At the DFT-HSE06 level, Sn substituting for Ge (5-fold site) in ThIr2Ge2 [Cmme] (1 in 12) shows a density of states within about 0.4 eV of the Fermi energy of 0.379 states/eV per atom.

According to DFT-r2SCAN, a neutral Nb interstitial in Nb5Ga2Sb [I4/mcm] (32-atom cell) has a max. displacement of host atoms of 0.775 angstrom.

According to DFT-HSE06, a Ca substitutional on Mg (site 2 of 2) in rhombohedral Mg₂ScWO₆ [No. 146] (1 in 8) (remark: doubtful: it includes the strain energy of another functional's geometry) has a substitution energy E_sub of -0.6 eV.

At the DFT-HSE06 level, a (010) slab of orthorhombic ScIn₂N₃ [No. 71] (11.6 Å film) shows an electron affinity of 2.9 eV.

At the DFT-PBEsol level, Cd4HgSTe4 [R3m] shows a compression modulus of 44 GPa.

At the HSE06+D3 level, a nanosheet of lizardite-1T (Mg₃H₄Si₂O₉) (1 layer) shows an energy of cleavage of 0.6 J/m².

At the r2SCAN+D3(BJ) level, a Bi substitutional on Se (next to 2 Ti and 1 Zr) in monoclinic ordered Zr₀.₅Ti₀.₅Se₂ [No. 10] (12.5% Bi) shows a density of states within about 0.4 eV of the Fermi energy of 0.387 states/eV per atom.

According to PBEsol+DMFT, breathing pyrochlore CuInCr₄S₈ has a maximum long-time d-shell magnetic moment in the paramagnetic phase of 3.142 μ_B and a maximum instantaneous local moment of a d shell of 3.345 μ_B.

According to HSE03, a (100) slab of tetragonal AgZn₂BO₄ [No. 121] (7.1 Å film) has a calculated bandgap of 1.9 eV.

According to optB86b-vdW, hexagonal SrRh₆As₄ [No. 187] has a density of states within about 0.4 eV of the Fermi energy of 0.483 states/eV per atom.

According to r2SCAN+D3(BJ), a nanosheet of rhombohedral InGaSSe₂ [No. 160] (2 layers) (remark: doubtful) has a WF of 4.0 eV.

At the PET-OMAD-S (machine-learned potential) level, orthorhombic ordered Hg₀.₆Zn₀.₄Se₀.₂Te₀.₈ [No. 44] shows a modulus of rigidity (Hill average) of 16.08 GPa, a modulus of elasticity (Hill average) of 43.19 GPa, a Poisson's ratio (Voigt–Reuss–Hill average) of 0.343, a polycrystalline longitudinal elastic wave velocity v_l of 3.064 km/s, a transverse sound velocity v_t of the polycrystalline aggregate of 1.497 km/s and a Debye temperature Θ_D from the average sound velocity of 160.1 K.

At the DFT-HSE06 level, monoclinic KTl₂Br₃ [No. 12] shows a calculated largest E_g near the Fermi energy of 3.725 eV and a calculated electronic gap between occupied and empty levels of 3.725 eV.

At the optB86b-vdW level, a Se substitutional on Cl (site 1 of 2) in rhombohedral Na₂CaGeCl₆ [No. 146] (1 in 24) shows a calculated largest E_g near the Fermi energy of 2.917 eV and a calculated electronic gap between occupied and empty levels of 0.267 eV.

According to DFT-r2SCAN, a neutral missing Ni atom (site 6 of 7) in orthorhombic IrNi₁₄Ga [No. 38] (48-atom cell, from the pure elements) (remark: doubtful) has an E_f of 1.2 eV.

At the TASK level, orthorhombic ordered Sn₀.₂₅Si₀.₂₅Ge₀.₅ [No. 44] shows a calculated bandgap of 0.3 eV.